[PBEsol] Ga13C2, (0001) film, about 12 Å thick, with Sn for the outermost Ga: work function = 4.77 eV
[PBE] Cd3Zn2S5 in Cm, (010) surface, 6.0 Å film: ionization potential (IP) = 5.93 eV